First-principles data

Al5PtRu4 (P4/mmm) by r2SCAN => electronic density of states near the Fermi level (within about 0.2 eV) 0.592 states/eV per atom
Ti4Ga2CN (P-3m1) by r2SCAN (remark: doubtful: the average over energy may be far from the value at the Fermi level itself, and can even change the other way) => electronic density of states near the Fermi level (within about 0.2 eV) 0.411 states/eV per atom
In2CuLaSi (Imm2) by HSE06 => electronic density of states near the Fermi level (within about 0.2 eV) 0.392 states/eV per atom
Al3NiPt2 (R3m), +1% biaxial strain parallel to (11-20), zero out-of-plane strain by PBEsol => electronic density of states near the Fermi level (within about 0.2 eV) 0.476 states/eV per atom, E(ε) − E(0) 3.106 meV per atom, half-trace of the in-plane stress tensor (compression negative) 2.971 GPa
ZrTaTi2N4 (I4/mmm), keeping the Ti2TaNbN4 lattice by LDA => electronic density of states near the Fermi level (within about 0.2 eV) 0.400 states/eV per atom
Pd (Fm-3m) by PBEsol => electronic density of states near the Fermi level (within about 0.2 eV) 2.225 states/eV per atom, average band velocity magnitude at EF 2.983 10⁵ m/s, Drude plasma energy ħω_p averaged over directions 7.456 eV, (ρλ)_avg over directions 4.053 10⁻¹⁶ Ω m² [measured: plasma energy 5.5 eV]
TaWC (Cm) by LDA => electronic density of states near the Fermi level (within about 0.2 eV) 0.374 states/eV per atom
Pd3B2 (R-3c) by r2SCAN => electronic density of states near the Fermi level (within about 0.2 eV) 0.156 states/eV per atom
RhAs (P6_3/mmc) by LDA => electronic density of states near the Fermi level (within about 0.2 eV) 0.578 states/eV per atom, average band velocity magnitude at EF 5.944 10⁵ m/s
HfAu3S4 (P-43m) by vdW-DF2 => electronic density of states near the Fermi level (within about 0.2 eV) 0.978 states/eV per atom, G_VRH 7.52 GPa, E_VRH 20.43 GPa, single-crystal elastic constant C11 43.68 GPa, single-crystal elastic constant C12 14.20 GPa, single-crystal elastic constant C44 4.62 GPa
Ti3AsN (P6_3/mmc) by PBEsol => electronic density of states near the Fermi level (within about 0.2 eV) 1.083 states/eV per atom
InPt2Cd (Pmm2) by SCAN => electronic density of states near the Fermi level (within about 0.2 eV) 0.255 states/eV per atom, average band velocity magnitude at EF 11.53 10⁵ m/s
SrCaCu2 (Fm-3m) by r²SCAN+SOC => electronic density of states near the Fermi level (within about 0.2 eV) 0.735 states/eV per atom, average band velocity magnitude at EF 5.744 10⁵ m/s
TiNbCo6 (P4/mmm) by r2SCAN (remark: doubtful) => electronic density of states near the Fermi level (within about 0.2 eV) 0.740 states/eV per atom, spin polarization near the Fermi level -59.67 %, maximum local spin moment 1.606 μ_B
TiNbSi (I4/mmm), keeping the ZrTiSi lattice by PBEsol => electronic density of states near the Fermi level (within about 0.2 eV) 0.730 states/eV per atom
In3AuNi2 (Cmmm) by HSE06 => electronic density of states near the Fermi level (within about 0.2 eV) 0.373 states/eV per atom